DFT results

Q: What does r²SCAN shifted to the HSE06 gap give for Ag2MgF8 [P21/c]?
A: The direct optical absorption onset E_onset at 1 μm⁻¹ is 3.32 eV, the calculated offset of the absorption onset above the band gap is 0.13 eV, the direct optical absorption onset E_onset at 10 μm⁻¹ is 4.22 eV, the 589 nm absorption coefficient due to k-conserving transitions is 0.00 per μm and the ideal solar cell efficiency for a 0.5 μm thick absorber with direct absorption only is 2.1 %.

Task: estimate the r²SCAN+rVV10 shifted to the HSE06 gap result for tetragonal C2H3InO5 [I-42d, no. 122].
Answer: direct optical absorption onset E_onset at 1 μm⁻¹ 6.47 eV, calculated offset of the absorption onset above the band gap 0.17 eV, direct optical absorption onset E_onset at 10 μm⁻¹ 6.77 eV, 589 nm absorption coefficient due to k-conserving transitions 0.00 per μm and ideal solar cell efficiency for a 0.5 μm thick absorber with direct absorption only 0.0 %